Task: estimate the r2SCAN result for Ti substituting for Ru at the Σ3 (112)[1-10] symmetric tilt grain boundary in CsCl-type RuAl (one solute atom per 0.87 nm²) (remark: not checked against measurements; the host has moments that may be an artifact).
Answer: energy change on moving the solute from a substitutional site in bulk RuAl to the most stable segregation site -0.82 eV

Task: estimate the r2SCAN result for Ru on the Al site at the coincidence interface between RuAl(110) and Si-terminated 3C-SiC(111) (substituting on the most open Al site, one antisite atom per 1.64 nm², matched at 13:20 surface cells, rotated by 16.1°, SiC strained by 0.8% and -1.3%) (remark: not checked against measurements; an idealized interface, with no sites tried inside the SiC; the host has moments that may be an artifact).
Answer: ΔE_seg from a substitutional site in bulk RuAl (negative = attractive) -0.01 eV

Q: What does RPBE give for S substituting for Al at the metastable form of the coincidence interface of RuAl(110) with O-terminated α-quartz SiO2(0001) (one solute atom per 1.26 nm², matched at 10:6 surface cells, rotated by 0°, SiO2 strained by 1.1% and -1%) (remark: not checked against measurements; an idealized interface, with no sites tried inside the SiO2; the partner has distorted; the clean interface may be only metastable; the host has moments that may be an artifact; the interface was relaxed in a higher electronic state; the solute relaxes over 1 Å off that site)?
A: The energy change on moving the solute from a substitutional site in bulk RuAl to the most stable segregation site is -1.66 eV.

Q: What does r2SCAN give for Cu occupying Ru sites at the coincidence-lattice interface of RuAl(110) against N-terminated TiN(111) (substituting on the most open Ru site, one solute atom per 1.64 nm², matched at 13:21 surface cells, rotated by 11.3°, TiN strained by 1.7% and -1.2%) (remark: not checked against measurements; an idealized interface, with no sites tried inside the TiN)?
A: The ΔE_seg from a substitutional site in bulk RuAl (negative = attractive) is 0.08 eV.

Task: estimate the r2SCAN result for Cl in place of Ru at the RuAl(110) / TaN(0001) (WC-type, Ta-terminated) coincidence interface (substituting for Ru 3.8 Å from the interface plane, one solute atom per 1.51 nm², matched at 6:10 surface cells, rotated by 24.7°, TaN strained by 1.6% and -0.5%) (remark: not checked against measurements; an idealized interface, with no sites tried inside the TaN).
Answer: ΔE_seg from a substitutional site in bulk RuAl (negative = attractive) -0.16 eV